First-principles data

Mg11Mn8Fe2Ge8VO40 (space group R-3m) by r2SCAN+U => volume 10.5 A^3/atom
Sr3YScAs4 (space group Cmc2_1) by r²SCAN => volume 29.1 A^3/atom
Li2Hf2IrPtAlSn (space group R3m), (11-20)-oriented surface by r²SCAN => E_vac − EF 3.35 eV
Rb3Cu4F12 (space group Im-3m) by GGA-PBEsol (remark: the magnetic order is undecided) => highest magnetic moment on any atom 0.35 Bohr magnetons, μ_0M_s 0.00 T, Fermi-level spin polarization magnitude 0.00 %, min(E_non-FM) − EFM -2 meV per magnetic atom
CsBeVS3 (space group P2_1/m) by r²SCAN (remark: the magnetic order is undecided) => highest magnetic moment on any atom 1.72 Bohr magnetons, μ_0M_s 0.17 T, min(E_non-FM) − EFM 0.0 meV per magnetic atom
CaZr5C3 (space group P2/c) by r²SCAN => E_form -0.68 eV per atom
AgNiFeSnO5 (space group Cmc2_1) by r2SCAN+U => density ρ 6.86 g/cm^3, E_compound − E_competing phases 123 meV/atom
Y5B (space group Pmc2_1) by r²SCAN => E_form -0.13 eV per atom
Zn3ZrS5 (space group Pmma) by r²SCAN => net spin moment 0.00 μ_B/atom
SrCrSnAs2 (space group Cmcm) by r²SCAN => highest magnetic moment on any atom 3.15 Bohr magnetons, μ_0M_s 0.00 T, Fermi-level spin polarization magnitude 0.00 %, min(E_non-FM) − EFM -201 meV per magnetic atom
BiGaO2(CO3) (space group Pbcm) by r2SCAN+rVV10 => volume 12.3 A^3/atom
GaSiP (space group Imm2), spin polarisation off by r²SCAN => E_form -0.31 eV per atom